1. non-crystalline InGaZnO$_4$ formed by cooling at 3 kelvin per picosecond, O atom (bonded to 1 In, 1 Ga and 1 Zn; 2.62 Å from the defect) at an O vacancy (charge +2; the missing O was bonded to 3 In; nearest metals In at 2.3 Å, In at 2.6 Å, In at 2.7 Å, Ga at 2.8 Å and Ga at 3.1 Å): LAK on r2SCAN geometries (remark: such values missed their lab check; a learned potential made the glass) electric quadrupole coupling constant C_Q of the O-17 nucleus 4.26 MHz